DFT results

perovskite KNiF3 (Pm-3m) was studied in DFT (r2SCAN), where its coupling between nearest neighbours by the try's own method (positive if antiferromagnetic) equals 18.9 meV.